Simulation summary

According to r2SCAN, a Hf dopant on a La site (HfLa) (site 3 of 5) in GaIn3La12 (space group P4/mmm, no. 123) (1 out of 24) has a substitution energy E_sub of 0.96 eV.
At the MACE-MPA-0+D3(BJ) (machine-learned potential) level, a Te dopant on a S site (TeS) (site 1 of 3) in orpiment (arsenious sulfide) (1 out of 24) shows a substitution energy E_sub of 0.58 eV.
According to PBEsol, a Mn dopant on a Ti site (MnTi) in InNbTi2 (space group Fm-3m, no. 225) (1 out of 16) has a substitution energy E_sub of 0.70 eV.
According to LDA, W substituting for Hf (site 1 of 2) in CaHf4S8 (space group R-3m) (1 in 8) (remark: doubtful: it includes the strain energy of another functional's geometry) has a substitution energy E_sub of 3.39 eV.